CH2CCH/MoSi2(110) (tetragonal phase, Mo/Si-terminated)
functional: rev-vdW-DF2
remark: this method missed its lab check
ΔE_form (ref. CH4(g) and H2(g)): 2.64 eV

initially bare amorphous HfO2, then modified (O replaced by 2 Br: 0.8 per nm²), recoil ejection of Br from the surface, kick along the outward normal to the Br atom, which has 2 Br-Hf bonds to the surface and lies 0.40 Å below the highest atom, 1.19 nm² cell at 0 K
functional: HSE06 on r2SCAN geometries
remark: not checked against measurements; a learned potential made the glass
single-point removal energy of neutral Br with no geometry optimization: 5.09 eV